Simulation summary

Calculations on MgSn(BO3)2 (R-3) with r2SCAN yield an elongation of the equilibrium crystal shape of 1, an equilibrium morphology flatness of 1.15, an area fraction of the dominant facet family in the Wulff shape of 48 %, a weighted surface energy of the Wulff shape of 1.09 J/m^2, a formation energy ΔEf for a 5 nm crystallite of -2.429 eV/atom and a sphericity Ψ of the equilibrium particle shape of 0.90. With r2SCAN, we obtain for monoclinic Zn12InHfTi4O7N11 (Pc, #7) a calculated direct gap Eg^dir of 2.11 eV. Calculations on In4HfRu(BO3)6 (P-1) with r2SCAN yield a K0 of 179 GPa. Calculations on trigonal LiScHf3Te4Se4 (P3m1, #156) with HSE06 yield a calculated direct gap Eg^dir of 0.79 eV. With r²SCANh, we obtain for AgBi8Sc7(BO3)16 (P-1) a magnetic moment per atom of 0.00 μ_B/atom. With r²SCAN+rVV10, we obtain for hexagonal Rh2SnSb2 (P6_3/mmc, #194) an average volume per atom of 20.5 Å^3/atom. Calculations on orthorhombic perovskite GdGaO3 with r2SCAN yield a D_calc of 8.11 g/cm3, an energy above the convex hull of competing phases of 24 meV atom⁻¹ and an E_coh of 5.99 eV/atom. With r2SCAN, we obtain for CsCl-type RuAl a signed spin polarisation of the current (majority +, minority −) of 0.00 %, a minimum plasma frequency over all directions of 8.03 eV, a largest principal plasma frequency of 8.03 eV, a product of bulk resistivity and electron mean free path of 5.6 10⁻¹⁶ Ω m², a ρλ along the best axis of 5.6 10⁻¹⁶ Ω m² and a ρλ along the worst axis of 5.6 10⁻¹⁶ Ω m².